DFT results

[TM] Mg4RhNi (space group P4/mmm) (remark: doubtful: it includes the strain energy of another functional's geometry): E_form = -0.2 eV/atom
[r2SCAN] Ag2Hg6BiSbO12 (space group R-3): E_form = -0.6 eV/atom